Computed values

[r2SCAN meta-GGA] Al5Co2Ta [I4/mmm, No. 139]: density of electronic states g(E) within roughly 0.2 eV on either side of the Fermi level = 0.158 states/eV per atom, isotropic shear modulus μ (Hill approximation) = 117.2 GPa, Hill-averaged Young's modulus = 283.2 GPa, elastic stiffness coefficient c11 = 313.2 GPa, elastic stiffness coefficient c12 = 85.97 GPa, elastic stiffness coefficient c13 = 97.19 GPa
[DFT-LDA] FeV [Imma, No. 74]: density of electronic states g(E) within roughly 0.2 eV on either side of the Fermi level = 1.157 states/eV per atom, average electron speed at the Fermi level = 2.237 10⁵ m/s, highest spin moment of any atom = 0.001 μB; vs experiment: FeV (Pm-3m): ordered moment 0.9 μB (for Fe, ordered alloy, sublattice average, slight atomic disorder, neutron diffraction)
[r2SCAN meta-GGA] ordered In0.75Ga0.125Al0.125N [P3m1, No. 156]: hole effective mass m_h* harmonically averaged over directions = 0.254 m_0
[r2SCAN meta-GGA] In2PdAg2Co [P3m1, No. 156]: density of electronic states g(E) within roughly 0.2 eV on either side of the Fermi level = 0.294 states/eV per atom, spin polarisation of the electronic states near the Fermi level = -11.04 %, highest spin moment of any atom = 1.878 μB
[rigid-ion Morse (force field)] 9R-BaGeO3: volume = 13.2 Å3/atom
[r2SCAN+rVV10] GeBi2Se2Te2 [R-3m], at 6 GPa: volume = 25.4 Å3/atom
[r2SCAN meta-GGA] SnSrF6 [R-3m, No. 166]: hole effective mass m_h* harmonically averaged over directions = 2.719 m_0
[HSE06+D3] C2F6Hg2O6Se2 [P-1, No. 2], under 1.5 GPa pressure (remark: doubtful): electron effective mass = 1.13 m_0
[r2SCAN meta-GGA] AuIr3Y4 [P4/mmm, No. 123]: lattice parameter a = 3.397 Å, c = 14.37 Å, mass density = 11.31 g/cm³, mean nearest-neighbor separation = 2.966 Å, minimum first-shell distance around Y = 2.933 Å, longest Y–neighbour distance in the first coordination sphere = 3.468 Å
[PET-OMat-S (machine-learned potential)] ordered PbMg0.5Zn1.5S3 [Pm, No. 6]: wavenumber of the lowest-lying optical phonon at the Brillouin zone centre (negative if imaginary) = 31.03 cm^-1
[GGA-PBEsol] Mo2Au2O7 [P-1, No. 2]: volume = 15.1 Å3/atom
[GW (G0W0@r2SCAN)] AuCl3 [P21/c], +1.5% biaxial strain in the (001) plane: energy at which optical absorption first reaches 10 per micrometre = 3.547 eV, R at 589 nm = 13.46 %, optical constant n at 589 nm = 2.159, extinction coefficient k at 589 nm = 0.000, optical constant n at 193 nm = 1.519, extinction coefficient k at 193 nm = 1.267
[SevenNet-0 (machine-learned potential)] SnGe11 [C222, No. 21]: ΔH_f = 0.01 eV per atom
[MS-B86bl] ordered Cd0.5Hg0.5SnSe2 [P2/m, No. 10]: density of electronic states g(E) within roughly 0.2 eV on either side of the Fermi level = 0.260 states/eV per atom
[rVV10] HfZrSn2Se8 [P-1]: calculated band-gap energy = 0.00 eV
[HSE06 hybrid DFT] TiIr2 [Pnma]: shear sound speed (polycrystalline) = 3.056 km s⁻¹, θ_D^el = 416.9 K